compound, symmetry, case, theory, remark, "defect formation energy of dissolved Ge, chemical potentials fixed by bulk Ge and bulk Al [eV]"
cubic RhAl, "Pm-3m, cubic", Ge atom occupying an Al lattice site, r2SCAN, not checked against measurements, 1.98